Simulation summary

Ba₂PCl in #166 was studied in optB88-vdW, where its electron effective mass equals 0.48 electron masses. Within r2SCAN-L, SnGe₄S₂Te₃ in #8 (remark: doubtful: it relaxed to a cell whose proportions differ from the given one's by over 8%) is found to have an electron effective mass of 0.29 electron masses. Within PBEsol, MgCaSrAsP in #36 is found to have an electron effective mass of 0.32 electron masses. Within r2SCAN, Cd₂MgBeTe₄ in #111 is found to have an electron effective mass of 0.15 electron masses. AuRb₂Br in #225 was studied in PBEsol, where its electron effective mass equals 0.46 electron masses. Within LDA, IrTaGe in #216 is found to have an electron effective mass of 0.27 electron masses. KRb3Sr4BiAs3 in I4mm was studied in PBEsol, where its electron effective mass equals 0.20 electron masses. Ag2GeSiS4 in Fmm2 was studied in rMS-RPBEl, where its electron effective mass equals 0.43 electron masses. Within MS1, Cs₃F₂Cl in #164 is found to have an electron effective mass of 0.45 electron masses. Within PBEsol, PbZrCaO₅ in #2 is found to have an electron effective mass of 0.44 electron masses. Within r2SCAN+rVV10+SOC, WMoTe₄ in #187 (1 + 1 superlattice) is found to have an electron effective mass of 0.47 electron masses. Within r2SCAN, Cs2NaTaSe4 in I-42m is found to have an electron effective mass of 0.79 electron masses. Within PBEsol, Bi₆Mg₄O₁₃ in #38 is found to have an electron effective mass of 0.56 electron masses. Within PBEsol, Al₂InP₂Sb in #8 (remark: doubtful) is found to have an electron effective mass of 0.35 electron masses. Within PBEsol+D3(BJ), BaO₄Br₂ in #68 (remark: doubtful: it relaxed to a cell whose proportions differ from the given one's by over 8%) is found to have an electron effective mass of 0.58 electron masses. Within PBEsol, BaSrNI in #187 is found to have an electron effective mass of 0.64 electron masses. Within HSE06, MgK₂RbCsAs₂ in #160 is found to have an electron effective mass of 0.25 electron masses. Within PBEsol, SnCs₂I₃Br in #107 is found to have an electron effective mass of 0.15 electron masses. Within r2SCAN, BaRbAs in #194 is found to have an electron effective mass of 0.33 electron masses. Within r2SCAN, MgLiNaS₂ in #119 is found to have an electron effective mass of 0.30 electron masses. Within PBEsol, Cu2AlBSe4 in I-4 is found to have an electron effective mass of 0.13 electron masses. Within mBEEF, Pb₄Sr₂Te₅S in #12 (remark: doubtful) is found to have an electron effective mass of 0.18 electron masses. Within r2SCAN, BeCd3SeTe3 in Amm2 is found to have an electron effective mass of 0.12 electron masses. NaIn2SbTe2 in I-4m2 was studied in TM, where its electron effective mass equals 0.10 electron masses.